Calculations on an adatom of Cl on free-standing monolayer BiOCl with HSE06 (remark: such sites, shapes and spins missed their lab check) yield an overall spin moment when the charge is +1 of 2 μB, an overall spin moment when the charge is 0 of 1 μB, an overall spin moment when the charge is -1 of 0.0 μB and an overall spin moment when the charge is -2 of 1 μB. Calculations on Sb in the Si dangling-bond site backed by two Si and one O, near the interface between Al2O3 and Si(001) (d = 0.6 Å into Si, interface 2: lower Si(001)/Al2O3) with HSE06 (remark: one site in one model) yield a net spin magnetic moment in charge state -2 of 0.00 μB, a shortest interatomic distance from the Sb atom to a bonded neighbour, Si, charge state -2 of 2.542 Å and a Q(Sb) from IAO analysis, charge state -2 of -0.17 e. Calculations on the oxygen vacancy with an added nitrogen atom near the interface of amorphous Al2O3 deposited on monolayer WSe2 (1.7 Å from interface 1 on the amorphous Al2O3 side) with HSE06+D3(BJ) (remark: one site in one model) yield a net spin magnetic moment in charge state 0 of 1 μB, a shortest interatomic distance from the N atom to a bonded neighbour, Al, charge state 0 of 1.823 Å, a Q(N) from IAO analysis, charge state 0 of -0.76 e and a maximum on-site spin moment from Hirshfeld partitioning, on N, charge state 0 of 0.74 μB. Calculations on O-site C with added F close to the a-SiO2/a-InGaZnO4 interface (5.4 Å from interface 1 on the amorphous InGaZnO4 side) with HSE06 (remark: one site in one model) yield a net spin magnetic moment in charge state +4 of 1 μB and a maximum on-site spin moment from Hirshfeld partitioning, on O, charge state +4 of 0.59 μB. Calculations on interstitial-type O defect near the interface of an orthorhombic Hf0.5Zr0.5O2(100) layer on non-crystalline Al2O3 (0.6 Å into the orthorhombic Hf0.5Zr0.5O2 from interface 1, bonded to 1 Al + 1 Hf + 1 O + 1 Zr at charge +2, bonded to 1 Al + 1 Hf + 1 Zr at charge -2) with HSE06 (remark: one site in one model) yield a net spin magnetic moment in charge state 0 of 0.00 μB, a nearest-neighbour distance of the O atom (O–O), q = 0 of 1.394 Å and a Q(O) from IAO analysis, charge state 0 of -0.35 e. Calculations on V_O near the a-HfO2/a-Al2O3 interface (4.1 Å from interface 1 in a-HfO2, coordinated by 3 Hf) with HSE06 (remark: one site in one model) yield a net spin magnetic moment in charge state 0 of 0.00 μB and a d(Hf–Hf), shortest across the vacancy in the 0 charge state of 3.50 Å. Calculations on one excess Ag atom in amorphous Si-rich silicon nitride (SiN) hydrogenated to 13 at.% H (charge state +1, averaged over the lowest-energy site in each cell) with r2SCAN (remark: the glass is a bond-switching model) yield a net spin moment of 0.0 μB. With HSE06, we obtain for oxygen interstitial close to the amorphous Al2O3/amorphous InGa3Zn2O8 interface (6.9 Å from interface 2 in a-InGa3Zn2O8, bonded to 2 O for q = +2 and to 1 Ga + 2 In for q = -2) (remark: one site in one model; the defect moves or rebonds away from this site; its depth differs with its charge) a net spin magnetic moment in charge state -1 of 1 μB, a shortest interatomic distance from the O atom to a bonded neighbour, Ga, charge state -1 of 1.861 Å, a Q(O) from IAO analysis, charge state -1 of -0.79 e and a maximum on-site spin moment from Hirshfeld partitioning, on O, charge state -1 of 0.61 μB. With HSE06, we obtain for oxygen interstitial close to the amorphous HfO2/amorphous In2O3 interface (6.8 Å deep in the a-In2O3 layer measured from interface 1, with bonds to 1 In and 2 O when charged +2, and to 4 In when charged -2) (remark: one site in one model; the defect moves or rebonds away from this site; its depth differs with its charge) a net spin magnetic moment in charge state -1 of 1 μB, a shortest interatomic distance from the O atom to a bonded neighbour, In, charge state -1 of 2.019 Å, a Q(O) from IAO analysis, charge state -1 of -0.83 e and a maximum on-site spin moment from Hirshfeld partitioning, on O, charge state -1 of 0.50 μB. With HSE06, we obtain for (V_O + N) near the interface of GaN(0001) with overlying Al2O3 (a-Al2O3/GaN(0001) Ga-face, interface 1, 0.8 Å into the a-Al2O3) (remark: one site in one model) a net spin magnetic moment in charge state 0 of 1 μB, a shortest interatomic distance from the N atom to a bonded neighbour, Ga, charge state 0 of 1.869 Å, a Q(N) from IAO analysis, charge state 0 of -0.69 e and a maximum on-site spin moment from Hirshfeld partitioning, on N, charge state 0 of 0.77 μB. Calculations on aluminum vacancy near the Al2O3/Al0.25Ga0.75N(0001) interface (4.1 Å into the Al0.25Ga0.75N from interface 2 (N-face (000-1) Al0.25Ga0.75N against Al2O3), site bonded to 4 N) with HSE06 (remark: one site in one model) yield a net spin magnetic moment in charge state -2 of 1 μB, a d(N–N), shortest across the vacancy in the -2 charge state of 3.50 Å and a maximum on-site spin moment from Hirshfeld partitioning, on N, charge state -2 of 0.75 μB. Calculations on an O vacancy near the interface of amorphous SiO2 on β-Ga2O3(-201) (1.0 Å into the β-Ga2O3 from interface 1, at a site bonded to 3 Ga + 1 Si) with HSE06 (remark: one site in one model) yield a net spin magnetic moment in charge state +2 of 0.00 μB and a d(Ga–Ga), shortest across the vacancy in the +2 charge state of 3.40 Å. Calculations on one C atom on free-standing monolayer h-BN, four-atom hole around one B (that B and its three neighbours removed) (saddle-point configuration for penetration) with r2SCAN+rVV10 (remark: bonds of the sheet break open; the top is no saddle, but the path's highest minimum) yield a total magnetic moment of 2 μB. With HSE06, we obtain for an N vacancy near the interface of pseudomorphic Al0.5Ga0.5N on GaN(0001) (4.1 Å into the Al0.5Ga0.5N from interface 2, the N face, (000-1), of GaN against Al0.5Ga0.5N, at a site bonded to 2 Al + 2 Ga) (remark: one site in one model) a net spin magnetic moment in charge state +2 of 1 μB, a d(Ga–Ga), shortest across the vacancy in the +2 charge state of 3.56 Å and a maximum on-site spin moment from Hirshfeld partitioning, on Ga, charge state +2 of 0.17 μB. With HSE06, we obtain for V_N near the a-Al2O3/a-Si3N4 interface (5.2 Å from interface 2 in a-Si3N4, coordinated by 3 Si) (remark: one site in one model) a net spin magnetic moment in charge state +1 of 0.00 μB and a d(Si–Si), shortest across the vacancy in the +1 charge state of 2.59 Å. Calculations on a Si vacancy close to the SiO2/strained Si0.5Ge0.5(001) interface (in-plane lattice constant of Si) (at a depth of 2.2 Å in the Si0.5Ge0.5 from interface 1, with 2 Ge + 2 Si as nearest neighbors) with HSE06 (remark: one site in one model) yield a net spin magnetic moment in charge state -2 of 0.00 μB and a shortest Si-Ge distance across the vacancy in charge state -2 of 2.56 Å. Calculations on O-site C with added H close to the a-HfO2/a-InGa3Zn2O8 interface (0.1 Å from interface 1 on the amorphous HfO2 side) with HSE06 (remark: one site in one model) yield a net spin magnetic moment in charge state -1 of 0.00 μB. With HSE06, we obtain for C on Si's site with added H near the interface of SiO2 on 4H-SiC(11-20) (0.9 Å into the 4H-SiC from interface 1) (remark: one site in one model) a net spin magnetic moment in charge state +1 of 0.00 μB. With HSE06, we obtain for O-deficient site (V_O) with added F close to the a-ZrO2/a-SiO2 interface (1.2 Å from interface 1 on the amorphous ZrO2 side) (remark: one site in one model; its depth differs with its charge) a net spin magnetic moment in charge state +1 of 0.00 μB, a shortest interatomic distance from the F atom to a bonded neighbour, Zr, charge state +1 of 2.078 Å and a Q(F) from IAO analysis, charge state +1 of -0.49 e. With HSE06, we obtain for interstitial Cl near the interface of SiO2 on Si3N4 (2.5 Å into the amorphous SiO2 from interface 2, bonded to 1 N at charge +1, bonded to 1 Si at charge -1) (remark: one site in one model; its depth differs with its charge) a net spin magnetic moment in charge state +1 of 0.00 μB, a shortest interatomic distance from the Cl atom to a bonded neighbour, N, charge state +1 of 1.773 Å and a Q(Cl) from IAO analysis, charge state +1 of 0.21 e. With HSE06, we obtain for interstitial O near the interface of amorphous Al2O3 on amorphous SiO2 (3.4 Å into the amorphous Al2O3 from interface 1, bonded to 1 O + 1 Si at charge +1, bonded to 2 Si at charge -2) (remark: one site in one model; the defect moves or rebonds away from this site) a net spin magnetic moment in charge state -2 of 0.00 μB, a shortest interatomic distance from the O atom to a bonded neighbour, Si, charge state -2 of 1.624 Å and a Q(O) from IAO analysis, charge state -2 of -0.90 e. With HSE06-D3(BJ) on r2SCAN+rVV10 geometries, we obtain for one B atom on free-standing monolayer 1H-WSe2 with a double Se vacancy spanning both faces at minimum separation (saddle-point configuration for penetration) (remark: bonds of the sheet break open) a total magnetic moment of 1 μB and a calculated HOMO–LUMO gap at the Γ point in a periodic sheet of 79 atoms of 0.70 eV. With HSE06, we obtain for interstitial H near the interface of HfO2 on GaN(0001) (5.1 Å into the GaN from interface 2, the N face, (000-1), of GaN against HfO2, bonded to 1 N at charge +1, bonded to 3 Ga at charge -1) (remark: one site in one model) a net spin magnetic moment in charge state 0 of 1 μB, a Q(H) from IAO analysis, charge state 0 of 0.05 e and a maximum on-site spin moment from Hirshfeld partitioning, on H, charge state 0 of 0.35 μB. With HSE06, we obtain for an O vacancy with 2 N in place of 2 O beside it near the interface of HfO2 on Si(001) (0.3 Å into the amorphous HfO2 from interface 1, the upper (001) face of Si against HfO2) (remark: one site in one model; its rebonding leaves an atom further out short of a bond) a net spin magnetic moment in charge state -1 of 1 μB and a maximum on-site spin moment from Hirshfeld partitioning, on Si, charge state -1 of 0.39 μB. Calculations on interstitial O near SiO2-covered polar faces of Al0.25Ga0.75N (5.1 Å into the Al0.25Ga0.75N from interface 2, the N face, (000-1), of Al0.25Ga0.75N against SiO2, bonded to 2 Al + 2 Ga at charge +2, bonded to 3 Al at charge -2) with HSE06 (remark: one site in one model) yield a net spin magnetic moment in charge state 0 of 0.00 μB, a shortest interatomic distance from the O atom to a bonded neighbour, N, charge state 0 of 1.437 Å and a Q(O) from IAO analysis, charge state 0 of -0.57 e. With HSE06, we obtain for O-deficient site (V_O) with added H close to the a-ZrO2/a-Al2O3 interface (5.2 Å from interface 1 on the amorphous Al2O3 side) (remark: one site in one model; the passivant doesn't stay bonded at the defect; its depth differs with its charge) a net spin magnetic moment in charge state +3 of 0.00 μB, a shortest interatomic distance from the H atom to a bonded neighbour, O, charge state +3 of 1.024 Å and a Q(H) from IAO analysis, charge state +3 of 0.39 e. With HSE06, we obtain for a regular Si–Si bond with an extra F near the interface of SiO2 on Si0.25Ge0.75(001) at its own relaxed lattice constant (0.7 Å deep in Si0.25Ge0.75, measured from interface 2) (remark: one site in one model) a net spin magnetic moment in charge state +1 of 0.00 μB, a shortest interatomic distance from the F atom to a bonded neighbour, Si, charge state +1 of 1.784 Å and a Q(F) from IAO analysis, charge state +1 of -0.47 e. Calculations on a Si dangling bond (backed by two Si and one O) with added SH near the interface of SiO2 on Si0.75Ge0.25(001) strained to Si (0.8 Å deep in Si0.75Ge0.25, measured from interface 2) with HSE06 (remark: one site in one model) yield a net spin magnetic moment in charge state 0 of 0.00 μB. Calculations on V_Ga near the Si3N4/Al0.25Ga0.75N interface on the polar faces of Al0.25Ga0.75N (3.9 Å into the Al0.25Ga0.75N from interface 2 (N-face (000-1) Al0.25Ga0.75N against Si3N4), site bonded to 4 N) with HSE06 (remark: one site in one model; the defect moves or rebonds away from this site) yield a net spin magnetic moment in charge state -2 of 1 μB, a d(N–N), shortest across the vacancy in the -2 charge state of 2.94 Å and a maximum on-site spin moment from Hirshfeld partitioning, on N, charge state -2 of 0.73 μB. Calculations on a near-interface S vacancy complexed with 2 H atoms at a-SiO2/monolayer MoS2 (interface 1, 1.5 Å deep in the monolayer MoS2) with HSE06+D3(BJ) (remark: one site in one model) yield a net spin magnetic moment in charge state -2 of 0.00 μB. With HSE06+D3(BJ), we obtain for O at an interstitial site near the interface between the WS2 monolayer and its amorphous HfO2 overlayer (0.1 Å into the monolayer WS2 from interface 1, bonded to 1 S at charge 0, bonded to 1 H + 1 Hf at charge -2) (remark: one site in one model) a net spin magnetic moment in charge state -1 of 1 μB, a shortest interatomic distance from the O atom to a bonded neighbour, S, charge state -1 of 1.538 Å, a Q(O) from IAO analysis, charge state -1 of -0.88 e and a maximum on-site spin moment from Hirshfeld partitioning, on W, charge state -1 of 0.19 μB. With HSE06, we obtain for an H-decorated As vacancy near the interface of In0.5Ga0.5As grown pseudomorphically on InP(001) (0.8 Å deep in In0.5Ga0.5As, measured from interface 1) (remark: one site in one model; its depth differs with its charge) a net spin magnetic moment in charge state +2 of 0.00 μB, a shortest interatomic distance from the H atom to a bonded neighbour, In, charge state +2 of 2.041 Å and a Q(H) from IAO analysis, charge state +2 of -0.17 e.